Computed values

formula	symmetry	case	theory	remark	result
LaIrIn2	Cmcm	r2SCAN structure, axes a < c < b	PBEsol + Boltzmann transport with a constant mean free path	not checked against measurements	orbital MR (B ⊥ I, Bλ = 100 T nm, three-axis average) 1.6 %; orbital MR (B ⊥ I, Bλ = 1000 T nm, three-axis average) 41 %; longitudinal orbital magnetoresistance Δρ/ρ at Bℓ = 100 T nm, averaged over three axes 0.63 %; longitudinal orbital magnetoresistance Δρ/ρ at Bℓ = 1000 T nm, averaged over three axes 16 %
tetragonal SrTiO3(001) (clean, TiO2-terminated)	-	etch step *Ti + *OH + HCl(g) → *Ti-Cl + H2O(g) (HCl turning OH into H2O, with its Cl going to Ti; once the site has reacted with 1 HCl), cell area 1.21 nm²	rev-vdW-DF2//r2SCAN+rVV10	not checked against measurements; a barrierless path may exist; a better way to the gas may need less; the barrier may be largely the molecule's release from another site	effective activation energy Ea,eff (largest uphill climb from any state to a later one, desorption included) 1.08 eV
gas-phase dissociative electron attachment e⁻ + Ir(OMe) → Ir⁻ + OCH3	-	-	ωB97M-V//ωB97X-D3(BJ)	not checked against measurements	reaction threshold energy from thermochemistry at 0 K 1.39 eV
gas-phase electron-impact dissociative ionization e + TaCl4I → TaCl3I⁺ + Cl + 2e	-	-	PBE0-D3(BJ)//ωB97X-D3(BJ)	not checked against measurements	reaction threshold energy from thermochemistry at 0 K 10.57 eV
the aqueous cleavage of the Si-Si bond of SiH(OH)-Si on an edge of a ten-atom cage cut from silicon and capped with H, as on a (100) face (a cluster model of silicon) by HF	-	3 further explicit waters, etchant at 1 mol/L, associative path	ωB97M-V/SMD//B3LYP-D4	this method missed its lab check	ΔEel(separated reactants → reactant complex) -38.0 kJ/mol; TS1 electronic energy relative to infinitely separated reactants (Si-F bond forming, 2 H transfers) -6.0 kJ/mol; ΔE_elec of the first intermediate (adduct) vs. separated reactants -10.0 kJ/mol; electronic energy of TS2 (Si–Si bond cleavage) relative to separated reactants 8.8 kJ/mol; E_elec rel. to isolated reactants (2nd intermediate, bond broken, new group on centre) 1.8 kJ/mol; E(TS3) − E(separated reactants) for the step with 2 H transfers 21.2 kJ/mol
amorphous In-Ga-Zn oxide (In:Ga:Zn = 1:1:4)	-	Zn atom (bonded to 5 O; 3.71 Å from the defect) at an O vacancy (charge 0; the missing O was bonded to 2 Ga and 1 Zn; nearest metals Ga at 1.4 Å, Ga at 1.6 Å, Zn at 1.7 Å, Ga at 3.1 Å and Ga at 3.5 Å)	LAK on r2SCAN geometries	such values missed their lab check; a learned potential made the glass	C_Q (e²qQ/h) of ⁶⁷Zn 14.5 MHz
β-Si3N4	P63/m	Bi on Si's site, net spin 1 μB at charge 0 and 0 μB at charge -1, in a metastable form at charge 0	DFT (r2SCAN)	it has rearranged away from the named sites; one charge is never the lowest (negative U); such energies were too low in their lab check	vertical emission energy for radiative electron capture at charge state 0 2.92 eV; vertical defect-to-conduction-band transition energy, initial charge -1 4.56 eV; vertical emission energy for recombination of a valence band hole with the defect in charge state -1 0.43 eV; vertical photoionisation energy for hole release from charge state 0 2.07 eV
Σ3 (111)[1-10] symmetric tilt grain boundary in rock-salt HfN	-	-	r2SCAN + Landauer transport	this method missed its lab check on pure metals' clean boundaries; may not be converged	resistance-area product 0.748 fΩ m²; mean electron reflection probability 47.0 %; area-normalized Landauer conductance 0.6286 ×10¹⁵ S/m²
amorphous InGaZnO4	-	O atom (neighbours Ga at 1.86 Å (which has 4 O), Zn at 2.02 Å (4 O), In at 2.19 Å (5 O), In at 2.26 Å (6 O); 2.57 Å from the defect) at an O vacancy (charge 0; the missing O was bonded to 2 In, 1 Ga and 1 Zn; nearest metals In at 2.1 Å, Zn at 2.2 Å, In at 2.3 Å, Ga at 2.4 Å and Zn at 3.3 Å)	HSE06 on r2SCAN geometries	such values missed their lab check; a learned potential made the glass	nuclear quadrupole coupling constant C_Q of ¹⁷O 3.30 MHz; ηQ 0.41
dissociation step *Al(CH2CHCH2)(CH3)2 → *Al(CH3)2 + *CH2CHCH2 on the (110) facet of IrAl terminated by both Al and Ir	-	-	harmonic transition-state theory on rev-vdW-DF2	this method missed its lab check on barriers	200 °C forward rate constant, log10(k/s⁻¹) 8.8; 300 °C forward rate constant, log10(k/s⁻¹) 9.6; 400 °C forward rate constant, log10(k/s⁻¹) 10.1; log₁₀(k_−1/s⁻¹), reverse step, per site with θ = 1 for each reacting adsorbate, T = 300 °C 5.7; log₁₀ of the surface reaction probability per collision from the gas phase at 300 °C 0.0
zinc blende Si0.5Ge0.5	F-43m, cubic	point defect Ta_{Si}, alloy with ordered site occupancies, energetically preferred defect structure taken separately for each charge	DFT (r2SCAN)	not checked against measurements	defect relaxation volume in charge state -1 at EF = E_VBM 10.8 Å^3; relaxation volume at charge -1, Fermi level at the bottom of the conduction band 13.6 Å^3; dE_f/dε_∥ ((001) biaxial strain, tension positive, charge state -1, EF = E_VBM) -74 meV/%; dE_f/dε (uniaxial stress ∥ [110], tensile ε > 0, q = -1, EF = E_VBM) -36 meV/%
amorphous In-Zn oxide (In:Zn = 1:3)	-	In atom (bonded to 5 O at 2.07 to 2.17 Å), defect-free, quenched sample 2	DFT (r2SCAN)	such values missed their lab check, which had only other elements; a learned potential made the glass	¹¹⁵In quadrupolar coupling constant C_Q -141 MHz; ηQ 0.65
alpha-quartz SiO2	P3221	Hg on Si's site, net spin 1 μB at charge +1 and 0 μB at charge 0	DD-r2SCAN	it has rearranged away from the named sites; the same atoms are lower as another defect	mass-weighted displacement ΔQ between charge states +1 and 0 3.79 amu^½ Å; maximum ionic displacement between the +1 and 0 charge states 0.24 angstrom
a Si dangling bond (backed by three O) near the interface of SiO2 on Si(001)	-	3.1 Å into the amorphous SiO2 from interface 1, Fermi level at the VBM of Si, against H2 molecules	HISS	one site in one model; not checked against measurements	formation energy in charge state +1, referenced to the H-passivated site 1.66 eV; formation energy in charge state 0, referenced to the H-passivated site 2.09 eV; formation energy in charge state -1, referenced to the H-passivated site 3.98 eV
gallium(III) nitride	P63mc, hexagonal	Mg interstitial at a perfect basal screw dislocation, Burgers vector 1/3⟨11-20⟩, line along ⟨11-20⟩, core structure: shuffle set, in the middle of a six-membered ring, one defect per 12.7 Å of line	DFT (r2SCAN)	this method missed its lab check in Si	Eb to the dislocation (Eb > 0 attractive), EF at midgap, q_core = 0, q_bulk = +2 1.79 eV; defect–dislocation interaction energy at defect charge q = +2, with attraction counted as positive 1.37 eV
dissociation of Hf(O)H⁻ into HfO⁻ and H in the gas phase	-	-	ωB97M-V//ωB97X-D3(BJ)	not checked against measurements	fragmentation energy at 0 K 3.13 eV
[MoO2(O2)2]2- (solvent: water)	-	roughly pentagonal pyramidal, singlet, ligand bound by 4 O; ligand, in any protonation state: peroxide	B3LYP-D4/C-PCM with no outer waters	-	shortest Mo–O_lig distance 1.945 angstrom; longest bond length from Mo to the ligand's O 2.067 Å; Mo–O(oxo) bond distance 1.741 angstrom
gaseous ZnH(NEtMe)	-	name: (ethylmethylamido)hydridozinc	ωB97M-V//ωB97X-D3(BJ)	the ion is at best metastable	zinc 4s content of the orbital containing the added electron in the relaxed negative ion 34 %; hydrogen 1s content of the orbital containing the added electron in the relaxed negative ion 17 %; proportion of the additional electron's orbital in the relaxed negative ion not described by the free atoms' occupied shells 40 %; root-mean-square radius of the excess electron's orbital at the optimized anion geometry 2.4 angstrom
a-InGaZnO (In:Ga:Zn = 3:1:2)	-	O atom (bonded to 4 In at 2.02 to 2.39 Å), defect-free quenched configuration #3	HSE06 on r2SCAN geometries	such values missed their lab check; a learned potential made the glass	nuclear quadrupole coupling constant C_Q of ¹⁷O 2.10 MHz
Mg3FeAl9Si5	P-62m	r2SCAN structure	LAK + Boltzmann transport with a constant relaxation time	the same calculation in r2SCAN missed its lab check on Hall coefficients for a constant mean free path	normal Hall coefficient at 295 K (low field along a, negative for n-type conduction) 5.75 ×10⁻¹⁰ m³/C; low-field ordinary Hall coefficient RH at 295 K for B ∥ c -9.17 ×10⁻¹⁰ m³/C; direction-averaged initial slope dρ_H/dB of the ordinary Hall resistivity at 295 K (negative if electron-like) 0.778 ×10⁻¹⁰ m³/C
CC(O)CC(CF2)O adsorbed on Al-terminated θ-CuAl2(001)	-	-	r2SCAN+rVV10//rev-vdW-DF2	the same calculation in rev-vdW-DF2 missed its lab check; the surface itself rearranges	formation energy relative to CH4(g), H2O(g), HF(g) and H2(g) 8.43 eV
bond scission in CHC* to give CH* and a carbon adatom on Ru(0001) with a pre-existing oxygen adlayer of 3.9 atoms per nm²	-	A = 1.02 nm²	r2SCAN+rVV10//rev-vdW-DF2	not checked against measurements	reaction energy at infinite separation of the adsorbed species 0.27 eV
near-interfacial nitrogen vacancy in the SiO2/GaN(1-100) system	-	depth 3.4 Å in GaN from interface 2, 4 Ga nearest neighbours	DFT (r2SCAN)	one site in one model; the same calculation in HSE06 missed its lab check	effective correlation energy U_eff at charge state +2 -0.06 eV; effective correlation energy U_eff at charge state +1 2.31 eV; effective correlation energy U_eff at charge state 0 0.21 eV
magnesium-doped Hf0.5Zr0.5O2 in the polar Pca2_1 phase, Mg on 3.12% of cation sites with compensating V_O on 1.56% of O sites	-	uniform switching with polar-spacer interchange, (001) film, ε_biax = -2%, one quasirandom Zr16Hf15MgO63 cell	r2SCAN+rVV10	not checked against measurements	polarisation switching barrier 63.1 meV per formula unit; end-point energy difference of the switching path (final minus initial) at fixed dopant arrangement 24.9 meV per formula unit; ½ΔP on switching, c-axis component 56.5 μC/cm²